Calculated properties

Compound, Space group, Case, Functional, Remark, E_surf [J/m2]
monoclinic Fe5Ga(100), C2/m, 3.4 Å film, r2SCAN meta-GGA, -, 2.42
monoclinic Fe5Ni(010), C2/m, 14.6 Å film, r2SCAN meta-GGA, not the ground state; doubtful: it includes the strain energy of another functional's geometry, 1.20